Computed values

Within scalar-relativistic ωB97M-V, the Na–Cr pair (neutral atoms, isolated) (lowest state identified, atoms colliding head-on, vs. initial relative kinetic energy) (remark: not checked against measurements) is found to have a r_min at 1000 eV of 0.4123 Å and a r_min at 3000 eV of 0.2616 Å. The reaction AlMe2(OiPr) → AlMe(OiPr)* + Me* (AlMe2(OiPr) = isopropoxodimethylaluminium) at a full inhibitor layer of acetic acid (bound by AcOH → C2H3O2* + ½ H2; 7.6 per nm²), less one molecule per cell, on Ru(0001) (clean surface) (in-plane cell area 1.57 nm²) was studied in optB88-vdW//r2SCAN+rVV10 (remark: not checked against measurements), where its ΔEr for forming the adsorbed products from the non-interacting reactants equals -1.68 eV. Within r2SCAN+rVV10, disilazane adsorbed on hydroxylated α-Al2O3(0001), with 15.3 bridging OH per nm² (coverage 0.73 per nm², intact) is found to have a net Bader charge of the adsorbate of 0.00 e and a shift in the local vacuum level above the surface upon adsorption of 0.41 eV. Within PBEsol on HSE06 geometries, a Si dangling bond (backed by three Si, a centre of the Pb family) (charge +1; 1.1 Å into the Si from the Si/SiO2 interface at the channel's upper face; nearest its centre are Si at 0.0 Å, Si at 2.3 Å and Si at 2.3 Å) in a stack of HfO₂-on-SiO₂ dielectric stack on the (110) surface of silicon (remark: atoms' shifts narrowly missed their lab check; one small model of the interface) is found to have an initial-state contribution to the defect-induced Si 2p binding-energy shift of an atom 3.7 Å from the defect's center of 0.26 eV, an initial-state contribution to the defect-induced Si 2p binding-energy shift of an atom 3.8 Å from the defect's center of 0.38 eV, an initial-state contribution to the defect-induced Si 2p binding-energy shift of an atom 3.9 Å from the defect's center of 0.32 eV, a defect-induced O 1s BE shift without final-state effects (one atom 3.9 Å from the defect center, lower signed value of the 2 site types there) of 0.13 eV, an initial-state O 1s core-electron binding energy shift (ΔCEBE) induced by the defect on one atom lying 3.9 Å from its centre, the higher in value of 2 classes at that radius of 0.25 eV and an initial-state contribution to the defect-induced Si 2p binding-energy shift of an atom 4.0 Å from the defect's center of 0.27 eV. Within CCSD(T)//PBE0-D3(BJ), the gas-phase reaction CH3CH2NHCH3 → CH3NH2 + C2H4 (remark: not checked against measurements) is found to have a ΔrH(298 K) of 76.1 kJ mol⁻¹. An O atom (bonded to 3 Ga at 1.83 to 1.95 Å; 2.9 Å from the defect's centre; 3.5 Å into the β-Ga2O3 from the interface) at an O vacancy with added H (charge +1; 1.0 Å into the β-Ga2O3 from the interface) in a stack of a-Al₂O₃/(2̄01) β-Ga₂O₃ heterostructure was studied in r2SCAN ΔSCF on HSE06 geometries (remark: atoms' shifts narrowly missed their lab check; one small model of the interface; the glass has partly ordered), where its core-level O 1s binding-energy shift (relative to the mean line inside the β-Ga2O3 without the defect) equals 0.56 eV. the gas-phase reaction BMe2(vinyl) → BMe2 + vinyl was studied in a collision-limit estimate on PBE0-D3(BJ) (remark: not checked against measurements), where its upper-limit estimate of log10(k∞ / s⁻¹) at T = 200 °C equals -31.4, its upper-limit estimate of log10(k∞ / s⁻¹) at T = 300 °C equals -22.5 and its upper-limit estimate of log10(k∞ / s⁻¹) at T = 400 °C equals -16.2. gaseous AlMe2(SiCl3) (name: dimethyl(trichlorosilyl)aluminium) was studied in binary-encounter-Bethe (BEB) theory on Hartree-Fock orbitals with an ωB97M-V threshold (remark: not checked against measurements), where its peak electron-impact total ionization cross section (TICS) equals 20.6 Å² and its electron energy at the peak of the ionisation cross section equals 68 eV. Within r2SCAN+rVV10, Mo(110)-supported Ta4 cluster (most favorable lying-down configuration) is found to have a smallest Ta-Ta separation within the cluster of 2.74 Å, a shortest bond length to surface Mo of 2.53 Å, a total Bader charge of the cluster of 0.61 e, a net spin magnetization of the cluster by Hirshfeld partitioning of 0.0 μ_B and an adhesion energy of the cluster to the support, without cluster relaxation energy (positive = attractive) of 18.91 eV. Within optB88-vdW//rev-vdW-DF2, the reaction CH2CCH2* → CH2C* + CH2* on Cu(111) (remark: the same calculation in rev-vdW-DF2 missed its lab check) is found to have an activation energy (Ea) relative to the adsorbed reactant state of 1.33 eV and an apparent activation energy relative to the gas-phase reactant of 0.76 eV. Within ωB97M-V/SMD//B3LYP-D4, the second saddle point on the path by which water, aided by NH₃, cleaves the Si–N bond of the silicon nitride model compound Si(NH₂)₃-NHSiH₃ in aqueous solution (3 further explicit waters, etchant at 1 mol/L, associative path; at this point: Si-N breaks and H transfer) is found to have a Wiberg bond index of the Si–N bond to the leaving group of 0.46, an IAO atomic charge at the Si centre of 1.70 e and an IAO atomic charge on the departing N atom of -1.08 e. The reaction Si-O + HF → Si-F + H-O of one molecule with one Si-O bond in Al₂SiO₅ glass (for cleavage of one typical 1.64 Å bond between the Si under attack (bound to 4 O) and the departing O (bound to 1 Si and 1 Al, bond angle 129°)) was studied in r2SCAN+rVV10 (remark: a learned potential made the glass; the molecule splits at another bond first), where its zero-point contribution to the energy of reaction (referenced to the isolated molecule and pristine glass) equals 0.14 eV. a 2-atom Ni cluster on Si(111), with one CH3 on each top Si atom (lowest form found, unreacted with the surface) was studied in r2SCAN+rVV10 (remark: this method missed its lab check; may include a change of the surface itself; an atom lies within the surface), where its energy per atom above the bulk-metal reference equals 1.55 eV and its average energy per atom needed to remove all atoms of the cluster from the surface to vacuum as free atoms equals 3.30 eV. Within a mean-field microkinetic model on r2SCAN+rVV10//rev-vdW-DF2 (worse than guessing on published processes), thermally activated ALD of PtSi using Pt(CH₂CHCH₂)₂/Si₂Cl₆/H₂ cycles on PtSi(011) terminated by silicon (cell edges b < a < c) (doses: 10 Pa for 2 s then 100 Pa for 10 s then 100 Pa for 10 s, with 5 s purges) (remark: this model missed its lab check; growth from the precursor alone may be false; the model has no sink for the precursor's carbon, so any that stays limits growth; saturation is unsure, as dense layers rebuild the surface; no growth of PtSi, with solid C favoured; that may be false, as this functional puts deposition too far uphill; not yet steady) is found to have a net Pt deposition per ALD cycle at 200 °C of 0.00 atoms/nm² and a net Si deposition per ALD cycle at 200 °C of 0.00 atoms/nm². Within scalar-relativistic r2SCAN, the He–Ca pair (neutral atoms, isolated) (lowest state found, referenced to the free atoms) (remark: not checked against measurements) is found to have an interatomic potential energy U(r) at r = 1.2 Å of 8.738 eV, an interatomic potential energy U(r) at r = 1.3 Å of 6.022 eV, an interatomic potential energy U(r) at r = 1.4 Å of 4.162 eV, an interatomic potential energy U(r) at r = 1.5 Å of 2.907 eV, an interatomic potential energy U(r) at r = 1.6 Å of 2.068 eV and an interatomic potential energy U(r) at r = 1.8 Å of 1.143 eV. An Y-on-C substitution in β-SiC (charge state +3, off-center Y, free-carrier scattering neglected, defect concentration 1×10²⁰ cm⁻³) was studied in PBEsol (partly with r2SCAN force constants) + T-matrix and Boltzmann transport (remark: the same calculation in r2SCAN missed its lab check on dopants that give free carriers; the defect's scattering is probably a little low; may not be converged in the phonon mesh; from a small supercell, whose images affect the defect strongly), where its kL (T = 200 K) equals 175 W/mK, its kL (T = 400 K) equals 113 W/mK and its kL (T = 600 K) equals 87.0 W/mK. Within r2SCAN+rVV10, wurtzite-structure GaN with 33.3% of its cation sites occupied by Nd (zero stress, one Ga₃₂Nd₁₆N₄₈ special quasirandom structure (SQS)) (remark: the same calculation in HSE06 missed its lab check; 4f levels left out) is found to have a calculated E_gap (counting any defect levels) of 1.78 eV. Within harmonic transition-state theory on r2SCAN+rVV10//rev-vdW-DF2, the reaction AlI2* → AlI* + I* on Al-terminated Al3Ta(110) (remark: the same calculation in rev-vdW-DF2 missed its lab check on barriers; the surface itself rearranges) is found to have a log10 of the reverse reaction rate per site in s⁻¹ at unit coverages and 300 °C of 13.1. Within PBEsol on r2SCAN geometries, vacancy-mediated migration of Ru in Os (space group P6₃/mmc, #194) (replacing osmium, with an osmium-site vacancy as its partner) (remark: not checked against measurements) is found to have a migration barrier within the (001) plane of 3.26 eV, an upper bound on the migration barrier for three-dimensional diffusion of 3.41 eV, a maximum saddle-point energy of the dopant-moving jumps, with the lowest dopant–vacancy pair as zero of 2.98 eV and a vacancy–solute binding energy, positive for attraction of 0.04 eV. Within HSE, an O atom (bonded to 1 Si at 1.61 Å and 1 Al at 1.74 Å with an angle of 168°; 3.3 Å from the defect's centre; 1.2 Å into the amorphous Al2O3 from the interface) at a Si dangling bond (backed by three Si) (charge 0; spin moment 1 μB; 0.6 Å into the Si from the interface) in a stack of Al₂O₃/Si(001) stack (remark: one small model of the interface) is found to have a ground-state IAO charge of O of -0.91 e. Within r2SCAN+rVV10, the reaction Si-N + NH3 → Si-NH2 + H-N of one molecule with one Si-N bond in non-crystalline SiCN hydrogenated to 39 at.% H (cell formula Si₃₆N₂₂C₂₈H₅₄) (site-averaged over 3 representative bonds) (remark: this method missed its lab check on reaction energies; the glass is a bond-switching model; at some sites the attacked bond doesn't fully break) is found to have a product-state energy with the free molecule plus empty glass as the zero of energy (negative = more stable) of 1.11 eV. A Na-on-Si substitution in beta-Si₃N₄ (space group P6₃/m, #176) was studied in r²SCAN (remark: the spin is unsure), where its number of unpaired electrons per defect of charge +3 equals 0.0, its number of unpaired electrons per defect of charge +1 equals 0.0, its number of unpaired electrons per defect of charge 0 equals 3, its number of unpaired electrons per defect of charge -1 equals 2, its number of unpaired electrons per defect of charge -2 equals 1 and its number of unpaired electrons per defect of charge -3 equals 0.0. subsurface oxygen occupying an interstitial position in Pt(111) (2.1 × 10¹⁴ O atoms/cm², most stable position down to a depth of 2.15 Å) was studied in RPBE on rescaled rev-vdW-DF2 geometries (remark: the same calculation in rev-vdW-DF2 missed its lab check on pure metals), where its ΔE_abs of O vs. gas-phase H₂O − H₂ (negative = exothermic) equals 4.07 eV and its relative energy (on-surface oxygen taken as zero) equals 2.64 eV. Sb on S's site in free-standing monolayer 2H-MoS2 was studied in rev-vdW-DF2, where its most stable charge state for EF at midgap equals -1 e. HF* on Al-terminated RuAl(100) was studied in optB88-vdW//rev-vdW-DF2 (remark: the same calculation in rev-vdW-DF2 missed its lab check; some starts fell apart, so it may be short-lived), where its chemisorption or physisorption energy (negative if bound) equals -0.32 eV. The etch step Br2(g) → Br (on 1 In and 1 Zn) + Br (on 1 O) (Br2 breaking its Br-Br bond) on clean amorphous InGaZnO₄ surface (A_cell = 1.16 nm²) was studied in RPBE//r2SCAN+rVV10 (remark: not checked against measurements; one patch of a glass that a learned potential made), where its energy of adsorption before reaction (negative = favourable) equals -0.52 eV and its energy of reaction (infinitely separated reactants to product) equals -0.13 eV. the fluorinated (1̄11) surface of monoclinic HfO₂ with 18.3 F atoms per nm² was studied in HSE06 ΔSCF on r2SCAN+rVV10 geometries (remark: its lab check passed, but had no case like this; the surface is metastable, as it has a lower form), where its bulk-like O 1s binding energy at about 5 Å depth (vacuum-level reference, calibrated using one measured line) equals 537.95 eV. Within r2SCAN+rVV10, wurtzite Al₀.₇₅Sc₀.₂₅N in which Be replaces 12.5% of the cations and 4.17% of the N sites are left vacant for charge compensation (no applied stress, one SQS realization with cell contents Al₃₀Sc₁₂Be₆N₄₆, uniformly poled (one domain)) (remark: not checked against measurements; functionals disagree widely) is found to have a piezoelectric stress coefficient e33 of 1.83 C/m2. N on O's site in amorphous In-Ga-Zn oxide (In:Ga:Zn = 2:3:1) (at an O site originally bonded to Ga at 1.88 Å, Ga at 2.02 Å, Zn at 2.12 Å, In at 2.22 Å) was studied in HSE06 (relaxed in HSE06) (remark: a learned potential made the glass; not checked against measurements, and a related check on crystals missed; one site in one model), where its energy change on filling the oxygen vacancy from ½N₂ (charge 0 before and -1 after, Fermi level at the conduction band edge, negative if favourable) equals -0.64 eV and its energy change on filling the oxygen vacancy from ½N₂ (charge +2 before and -1 after, Fermi level at the conduction band edge, negative if favourable) equals -0.32 eV. An O atom (of a hydroxyl; neighbours Zn at 2.05 Å (which has 5 O), Zn at 2.06 Å (4 O), In at 2.37 Å (5 O); H at 0.966 Å; 0.97 Å from the defect) at interstitial H (charge +1; as a hydroxyl; nearest metals Zn at 2.5 Å, Zn at 2.6 Å, In at 2.8 Å, Zn at 2.8 Å and Zn at 2.9 Å) in amorphous In-Ga-Zn oxide (In:Ga:Zn = 1:1:2) was studied in HSE06 on r2SCAN geometries (remark: such values missed their lab check; a learned potential made the glass), where its ¹⁷O quadrupolar coupling constant C_Q equals -6.81 MHz and its quadrupole asymmetry parameter η equals 0.25. Within ωB97X-D3(BJ), gaseous HfCp(OMe)2 (name: (cyclopentadienyl)dimethoxohafnium) is found to have a minimum center–ligand bond length r(Hf–C) of 2.482 Å, a longest Hf(center)–C(ligand) distance of 2.535 Å, a central atom–ligand distance d(Hf–O) of 1.932 Å, a min ∠(Cp–Hf–O) of 121 °, a largest Cp(centroid)–Hf–O angle of 125 ° and an oxygen–hafnium–oxygen angle of 114 °. Within ωB97X-D3(BJ), the transition state of the gas-phase ligand metathesis of SiBr₄ with BH₃ yielding SiHBr₃ and BH₂Br (along the singlet reaction coordinate) is found to have an interatomic distance R(Si-Br) of the cleaving bond of 2.43 Å, a breaking-bond Si-Br MBO of 0.70, an interatomic distance R(B-H) of the cleaving bond of 1.27 Å, a breaking-bond B-H MBO of 0.54, a Si···H separation in the nascent bond of 1.70 Å and a Mayer bond order of the forming Si-H bond of 0.41.